Q: What does HSE06 hybrid DFT give for NbCuAg (space group P63/mmc)?
A: The formation energy is 0.19 eV/atom.